1. CdHgSTe (space group R3m): PBEsol lattice constant a 4.368 Å, lattice constant c 21.46 Å, density 6.642 g/cm³, mean distance to the nearest neighbour 2.598 Å, shortest distance from Hg to its first shell of neighbours 2.623 Å, longest distance from Hg to its first shell of neighbours 2.806 Å
2. Ge, 2D sheet: PBE (remark: doubtful) work function 4.7 eV
3. Co1 Ge7 Ni7 Si1 (space group Cm): PET-OMat-S (machine-learned potential) volume 13 Å³ per atom
4. intermetallic W₂CoGa (space group Fm3̄m): r2SCAN magnetic moment 0.5 μB per atom
5. InGaAl₂Se₆ (indium gallium aluminum selenide) (space group Cm), +1.2% isotropic strain within the (001) plane: r2SCAN (remark: doubtful) hole mass (harmonic mean over directions) 0.763 m_e
6. W₃MoO₁₂ (tungsten molybdenum oxide) (space group I4mm), ε_[001] = -0.8%, uniaxial: PBEsol (remark: doubtful) electron effective mass 0.23 electron masses
7. Ge1 O2 Sn1 (space group P4mm): HSE06 calculated smallest direct gap 2.656 eV
8. Ge1 Si4 Sn1 (space group Imm2): PET-MAD-S 1.6 (machine-learned potential) (remark: without LO-TO splitting) highest zone-center phonon 467 cm⁻¹
9. Hf1 S2 Se2 Zr1 (space group P3̄m1): r2SCAN calculated band gap 0.4 eV
10. Cu2InGaO4 (space group P-3m1), +1.12% shear strain between [1-100] and [0001]: SevenNet-l3i5 (machine-learned potential) (remark: without LO-TO splitting) highest zone-center phonon 692 cm⁻¹
11. C8 Pb1 Si7 (space group P3m1): PBE lattice constant a 3.170 Å, lattice constant c 20.94 Å, density 4.554 g/cm³, mean distance to the nearest neighbour 1.907 Å, shortest distance from Si to its first shell of neighbours 1.837 Å, longest distance from Si to its first shell of neighbours 1.934 Å
12. Ge1 Si1 (space group P6̄m2), uniaxially strained by +1.6% along [112̄0], zero transverse strain: Tersoff (force field) lowest optical phonon at the zone centre (negative if imaginary) 83.22 cm⁻¹